{"compound": "Sn(NMe2)4 adsorbed on hydroxylated rutile SnO2(110), with 4.7 terminal OH and 4.7 bridging OH per nm²", "system": "undissociated, 0.78 molecules/nm²", "method": "r2SCAN+rVV10", "remark": "at best metastable, as a reacted form is lower in r2SCAN+rVV10", "q_ads (Bader, net) [e]": 0.11, "vacuum energy level shift on adsorption [eV]": -0.70}
{"compound": "SiH2I on I-precovered (5.1 I/nm²) Ru/Si-terminated CsCl-type RuSi(110)", "system": "0.97 nm² surface supercell", "method": "rev-vdW-DF2", "total net Bader charge summed over the adsorbate atoms [e]": 0.17, "change in work function due to adsorption [eV]": 0.03, "highest harmonic wavenumber of the adsorbate [cm-1]": 2105}
{"compound": "Al(CH3)2Cl2 adsorbed on η2-CuAl(001) terminated by Al and Cu (axes b < c < a)", "method": "rev-vdW-DF2", "remark": "some starts fell apart, so it may be short-lived", "total net Bader charge summed over the adsorbate atoms [e]": -0.95, "adsorbate-induced work function change, one adsorbate per 1.23 nm² [eV]": 0.19, "highest harmonic wavenumber of the adsorbate [cm-1]": 3009}
{"compound": "Cu(acac) adsorbed on Al/Cu-terminated θ-CuAl2(101)", "system": "acac: acetylacetonate", "method": "rev-vdW-DF2", "remark": "some starts fell apart, so it may be short-lived", "total net Bader charge summed over the adsorbate atoms [e]": -1.74, "adsorbate-induced work function change, one adsorbate per 1.41 nm² [eV]": -1.00, "highest harmonic wavenumber of the adsorbate [cm-1]": 3122}
{"compound": "CF3C(O)2CC(CF3)O on the (100) surface of rhodium", "method": "rev-vdW-DF2", "total net Bader charge summed over the adsorbate atoms [e]": -1.57, "adsorbate-induced work function change, one adsorbate per 1.82 nm² [eV]": 0.45, "highest harmonic wavenumber of the adsorbate [cm-1]": 1338}
{"compound": "OH on the bare TaC(100) surface", "system": "undissociated, 0.78 molecules/nm²", "method": "r2SCAN+rVV10", "q_ads (Bader, net) [e]": -0.61, "adsorbate-induced work function change [eV]": 0.04, "absolute Hirshfeld spin moment of the adsorbate [μB]": 0.00}
{"compound": "OH on Mo(321) with 3.6 preadsorbed N(CH3)2 per nm²", "system": "1.11 nm² surface supercell", "method": "rev-vdW-DF2", "total net Bader charge summed over the adsorbate atoms [e]": -0.60, "change in work function due to adsorption [eV]": 0.02, "highest harmonic wavenumber of the adsorbate [cm-1]": 3556}
{"compound": "C(O)CCHCH2CHCCH2CH2 ring adsorbed on Pt(111)", "method": "rev-vdW-DF2", "total net Bader charge summed over the adsorbate atoms [e]": -0.24, "adsorbate-induced work function change, one adsorbate per 1.29 nm² [eV]": -1.19, "highest harmonic wavenumber of the adsorbate [cm-1]": 3039}
{"compound": "SiH2I2 adsorbed on Si-terminated C54-TiSi2(111) precovered with 1.7 C6H6 per nm²", "system": "1.82 nm² cell", "method": "rev-vdW-DF2", "remark": "an adsorbate has partly split; an adsorbed state may be short-lived; it may split as it lands", "total net Bader charge summed over the adsorbate atoms [e]": -0.66, "change in work function due to adsorption [eV]": 0.23, "highest harmonic wavenumber of the adsorbate [cm-1]": 2148}
{"compound": "Ti(OiPr)4 adsorbed on chlorinated monoclinic HfO2(-111), with 2.3 terminal Cl and 6.9 bridging Cl per nm²", "system": "undissociated, 0.57 molecules/nm²", "method": "r2SCAN+rVV10", "q_ads (Bader, net) [e]": 0.01, "vacuum energy level shift on adsorption [eV]": -0.46}
{"compound": "Si(CH3)(N(CH3)2) adsorbate on W(110)", "method": "rev-vdW-DF2", "total net Bader charge summed over the adsorbate atoms [e]": -0.26, "adsorbate-induced work function change, one adsorbate per 1.14 nm² [eV]": -0.76, "highest harmonic wavenumber of the adsorbate [cm-1]": 3019}
{"compound": "O3 adsorbed on Ru(10-15) precovered with 1.2 dmbd per nm²", "system": "1.69 nm² cell, dmbd: 2,3-dimethylbutadiene", "method": "rev-vdW-DF2", "remark": "includes a transfer of charge that depends on the cell, and is probably overstated; an adsorbed state may be short-lived; only a state on top of the layer, and a chemisorbed one may have been missed; it may split as it lands", "total net Bader charge summed over the adsorbate atoms [e]": -0.43, "change in work function due to adsorption [eV]": 0.90, "highest harmonic wavenumber of the adsorbate [cm-1]": 1052}